DFT results

NbWMo4(0 1 0) [Cmm2, orthorhombic], 8.9 Å film | MACE-MPA-0 (machine-learned potential) | surface energy γ: 2.77 J/m²
LiGe2As3 [Imm2, orthorhombic] | GGA-PBEsol | average DOS within approximately ±0.4 eV of the Fermi level: 0.116 states/eV per atom | G_H: 21.68 GPa | E_Hill: 56.33 GPa | ν (Hill average): 0.299 | longitudinal acoustic velocity (polycrystalline average): 4.070 km s⁻¹ | v_t (polycrystal): 2.178 km s⁻¹
Y2H2ClI3 [P3m1, trigonal], Se_Cl, 1 in 4 | SCAN+rVV10 | M_tot per cell: 0.966 μ_B | highest spin magnetic moment among all atomic sites: 0.347 μ_B
rutile tungsten dioxide(1 0 1), 7.1 Å film | GGA-PBEsol | surface energy γ: 1.72 J/m²
VFeIrRh [I-4m2, tetragonal], v_Ir^{×}, 32-atom cell | GGA-PBEsol (remark: doubtful) | average DOS within approximately ±0.4 eV of the Fermi level: 0.960 states/eV per atom | M_tot per cell: 0.001 μ_B | highest spin magnetic moment among all atomic sites: 2.423 μ_B
TaNb2Mo5 [I4/mmm], (100) surface, 9.0 Å film | rMS-RPBEl (remark: doubtful: it includes the strain energy of another functional's geometry) | surface energy γ: 2.79 J/m²
Ba2LaTaO6 [R-3, rhombohedral], Ir_Ta, 1 in 4 | r2SCAN+D3(BJ)-ATM | ΔE_sub: 8.52 eV
TaW2Mo3C3 [Cm, monoclinic], V_C^{×} (next to 4 Mo, 1 Ta and 1 W), 27-atom cell, from the pure elements | PET-OMat-S (machine-learned potential) | formation enthalpy: 1.06 eV
zirconium dibromide(10-11) [R-3, rhombohedral], 14.5 Å film | r²SCAN | E_vac − E_CBM: 4.39 eV
B2 ScZn [Pm-3m], Al substituting for Zn, 1 in 16 | r²SCAN | average DOS within approximately ±0.4 eV of the Fermi level: 0.724 states/eV per atom
Pt2Pd2Sn(1 1 0) [C2/m, monoclinic], 10.2 Å film | GGA-PBEsol | work function: 4.98 eV
WTiSiGe3 [C2, monoclinic] | mBEEF | optical reflectance for 589 nm light: 55.12 % | index of refraction at 589 nm: 4.331 | imaginary part of the refractive index at 589 nm: 3.192 | index of refraction at 193 nm: 1.747 | imaginary part of the refractive index at 193 nm: 3.521
Sc2TaNbO8 [P2], Cd substituting for Sc (site 2 of 2), 1 in 4 | GGA-PBEsol | M_tot per cell: 0.994 μ_B | highest spin magnetic moment among all atomic sites: 0.120 μ_B
Mg6In2Ga(10-10) [P-62m, hexagonal], 20.8 Å film | r2SCAN+SOC | work function: 3.96 eV
Zr6Al2P [P-62m], (10-10) surface, 13.0 Å film | DFT-LDA | work function: 3.95 eV
Ti3Pd7 [C2/m], (100) surface, 20.6 Å film | r²SCAN (remark: doubtful: the average over energy may be far from the value at the Fermi level itself, and can even change the other way) | average DOS within approximately ±0.2 eV of the Fermi level: 0.702 states/eV per atom